mercury zinc telluride Hg2ZnTe3 (Immm, No. 71)
functional: HSE06
density of states within about 0.2 eV of the Fermi level: 0.458 states/eV per atom

Ba3Sr3SnPb2Ge3 (C2)
functional: PBEsol
calculated band gap: 0.00 eV

Na2IrBr6 (Fm-3m)
functional: PET-OMat-S (machine-learned potential)
lowest optical phonon at the zone centre (negative if imaginary): -67.03 cm⁻¹

intermetallic RuRhCo4 (C2/m, No. 12)
functional: BEEF-vdW
density of states within about 0.2 eV of the Fermi level: 1.377 states/eV per atom
spin polarisation near the Fermi level: -46.10 %
largest spin moment on one atom: 1.906 μB

cesium scandium bromide Cs2ScBr5 (P4/mmm, No. 123)
functional: PBEsol
volume: 38.9 Å³/atom

orthorhombic barium metasilicate, (001) in-plane biaxial strain of +2.4%
functional: r²SCAN
calculated smallest direct gap: 5.306 eV

rock-salt SrO (Fm-3m), +1% biaxial strain in the (110) plane
functional: PBEsol
remark: doubtful
mean electron effective mass: 0.51 m_e
observed: unstrained SrO (Fm-3m): electron mass = 0.77 m_e (polaron, Hall mobility)

H2MnO2 (C2/m, No. 12), (001) in-plane biaxial strain of -2%
functional: rev-vdW-DF2
largest spin moment on one atom: 4.455 μB
energy relative to the unstrained cell: 3.864 meV/atom
mean in-plane stress, positive in tension: -3.239 GPa
observed: unstrained H2MnO2 (trigonal, P-3m1): ordered moment = 4.9 μB (for Mn, 4.2 K)